{"formula": "FeSi-type ruthenium monosilicide", "case": "Ga_Si, 1 out of 16", "xc": "PET-OMAD-S (machine-learned potential)", "substitution energy [eV]": 0.86}
{"formula": "PbS2", "sg": "I4/mcm", "case": "As substituting for S, 1 in 16", "xc": "DFT-PBEsol", "remark": "doubtful", "substitution energy [eV]": 0.81}
{"formula": "KInTe2", "sg": "No. 140", "case": "Cd_In, 1 out of 8", "xc": "DFT (r2SCAN)", "remark": "doubtful: it includes the strain energy of another functional's geometry", "substitution energy [eV]": 1.06}
{"formula": "Sc3In2N5", "sg": "C2/m", "case": "Pb substituting for In, 1 in 6", "xc": "DFT (LDA)", "remark": "doubtful: it includes the strain energy of another functional's geometry", "substitution energy [eV]": 2.42}
{"formula": "Ag", "sg": "Fm-3m", "case": "Si substituting for Ag, 1 in 27", "xc": "PET-OMat-S (machine-learned potential)", "substitution energy [eV]": 0.58}
{"formula": "ZrCo2", "sg": "No. 227", "case": "Ir_Co, 1 out of 16", "xc": "SevenNet-0 (machine-learned potential)", "substitution energy [eV]": -0.74}
{"formula": "Mo4S3Se2Te3", "sg": "No. 8", "case": "Bi_Te (site 3 of 3), 1 out of 6", "xc": "optB88-vdW", "remark": "doubtful: it includes the strain energy of another functional's geometry", "substitution energy [eV]": 1.19}
{"formula": "HfSn3O8", "sg": "No. 10", "case": "Bi_Sn (site 2 of 2), 1 out of 6", "xc": "DFT-PBEsol", "substitution energy [eV]": 2.66}
{"formula": "ordered Sc0.75In0.25N", "sg": "No. 166", "case": "S_N (next to 3 In and 3 Sc), 1 out of 16", "xc": "DFT (LDA)", "remark": "doubtful: it includes the strain energy of another functional's geometry", "substitution energy [eV]": 1.71}
{"formula": "BaPtP", "sg": "No. 198", "case": "K_Ba, 1 out of 8", "xc": "DFT-PBE", "substitution energy [eV]": 1.32}
{"formula": "MnHg2S3", "sg": "I-4m2", "case": "Se substituting for S (next to 2 Hg and 2 Mn), 1 in 12", "xc": "DFT-PBEsol", "substitution energy [eV]": 0.23}
{"formula": "In3GaSe3S", "sg": "No. 156", "case": "Hg_In (site 2 of 3), 1 out of 12", "xc": "DFT (LDA)", "remark": "doubtful: it includes the strain energy of another functional's geometry", "substitution energy [eV]": 1.10}
{"formula": "SnPtS4", "sg": "P-3m1", "case": "Sb substituting for S (next to 3 Pt), 1 in 16", "xc": "PBE+D3(BJ)", "substitution energy [eV]": 0.74}
{"formula": "ordered Si0.5Ge0.5", "sg": "No. 187", "case": "Fe_Si, 1 out of 18", "xc": "DFT (r2SCAN)", "remark": "doubtful: it includes the strain energy of another functional's geometry", "substitution energy [eV]": 2.16}
{"formula": "KH2PO3Te", "sg": "No. 8", "case": "Ge_P, 1 out of 4", "xc": "DFT-PBEsol", "substitution energy [eV]": 1.52}
{"formula": "BaSi6N8O", "sg": "No. 8", "case": "Ga_Si (next to 3 N and 1 O), 1 out of 12", "xc": "DFT-PBEsol", "remark": "doubtful: it relaxed to a cell whose proportions differ from the given one's by over 8%", "substitution energy [eV]": 4.01}
{"formula": "WMo3N4", "sg": "P-6m2", "case": "C substituting for N (next to 3 Mo and 3 W), 1 in 16", "xc": "DFT-PBEsol", "substitution energy [eV]": 0.47}
{"formula": "Na3AgIn2", "sg": "No. 227", "case": "Mg_Ag, 1 out of 4", "xc": "rev-vdW-DF2", "remark": "doubtful: it includes the strain energy of another functional's geometry", "substitution energy [eV]": 0.06}
{"formula": "Ti3Se4", "sg": "No. 176", "case": "P_Se (4-fold site), 1 out of 16", "xc": "DFT (r2SCAN)", "substitution energy [eV]": 0.91}
{"formula": "WMoSe2Te2", "sg": "No. 156", "case": "S_Se (next to 3 Mo), 1 out of 8", "xc": "rev-vdW-DF2", "substitution energy [eV]": -0.44}
{"formula": "Hf2CN", "sg": "R-3m", "case": "W substituting for Hf, 1 in 14", "xc": "DFT-PBEsol", "substitution energy [eV]": 2.82}
{"formula": "CdZn2O3", "sg": "No. 156", "case": "Ga_Zn (site 1 of 2), 1 out of 8", "xc": "DFT-PBE", "substitution energy [eV]": -0.89}
{"formula": "Mg2Cu3Zn", "sg": "R-3m", "case": "Cd substituting for Zn, 1 in 4", "xc": "DFT-PBE", "remark": "doubtful", "substitution energy [eV]": 0.61}
{"formula": "Ca2InN", "sg": "No. 11", "case": "S_N, 1 out of 8", "xc": "MACE-MPA-0 (machine-learned potential)", "substitution energy [eV]": -1.95}